First-principles data

Within DFT-r2SCAN, C11b WSi2 is found to have an average QTAIM charge of W of 0.10 e and an average QTAIM charge of Si of -0.05 e.
InF (indium fluoride) (Pnma) was studied in r2SCAN+rVV10, where its average QTAIM charge of In equals 0.82 e and its average QTAIM charge of F equals -0.82 e.
ThMn12-type Fe12Zr (I4/mmm) was studied in DFT-r2SCAN, where its average QTAIM charge of Zr equals 1.64 e and its average QTAIM charge of Fe equals -0.14 e.
ZrRbFr2OF5 (I4mm) was studied in DFT-r2SCAN, where its average QTAIM charge of Fr equals 0.93 e, its average QTAIM charge of Rb equals 0.89 e, its average QTAIM charge of Zr equals 2.71 e, its average QTAIM charge of O equals -1.30 e and its average QTAIM charge of F equals -0.83 e.
YAgAl4Ge2 (yttrium silver aluminum germanide) (R-3m) was studied in DFT-r2SCAN, where its average QTAIM charge of Y equals 1.68 e, its average QTAIM charge of Ag equals -3.36 e, its average QTAIM charge of Al equals 1.65 e and its average QTAIM charge of Ge equals -2.46 e.
Within DFT-r2SCAN, the Ti-Ta-Mn-Fe compound TiTaMnFe (P4mm) is found to have an average QTAIM charge of Ti of 1.27 e, an average QTAIM charge of Ta of 0.75 e, an average QTAIM charge of Mn of -0.92 e and an average QTAIM charge of Fe of -1.10 e.
AgCsB2Cl8 (P-3) was studied in r2SCAN+rVV10, where its average QTAIM charge of Cs equals 0.88 e, its average QTAIM charge of Ag equals 0.66 e, its average QTAIM charge of B equals 2.03 e and its average QTAIM charge of Cl equals -0.70 e.
Na2ZnSi (sodium zinc silicide) (Cmcm) was studied in DFT-r2SCAN, where its average QTAIM charge of Na equals 0.80 e, its average QTAIM charge of Zn equals -0.30 e and its average QTAIM charge of Si equals -1.30 e.